Calculated properties

Q: What does r2SCAN molecular dynamics give for the recoil ejection of Si(CH3) from the surface of Si(111), with one CH3 on each top Si atom (kick along the outward normal to the group Si(CH3) as a whole, which has 3 Si-Si bonds to the surface and whose Si lies 2.30 Å below the highest atom, 1.15 nm² cell at 0 K) (remark: not checked against measurements)?
A: The outward kinetic energy left to the Si(CH3) once it has escaped (estimated after a recoil of 8.971 eV) is 0.44 eV and the outward kinetic energy left to the Si(CH3) once it has escaped (estimated after a recoil of 9.606 eV) is 1.15 eV.